Simulation summary

At the r2SCAN+rVV10 level, the band of the skeletal bend at N bonded to two C and Mo (mixed with the skeletal bend at Mo bonded to three N and O; torsion of CH3 bonded to N; one mode per cell) at the reacting site after the step O-H* + Mo(NMe2)4 → O-Mo(NMe2)3* + HNMe2 on OH-terminated α-cristobalite SiO2(101) with 4.9 single Si-OH groups per nm² (1.6 nm² per periodic cell) (remark: such values missed their lab check in r2SCAN+rVV10; the product may have lower forms; less sure, as it couples to atoms that were held) shows a vibrational frequency in the harmonic approximation of 304 cm^-1 and a harmonic band position after H → D exchange of 263 cm^-1.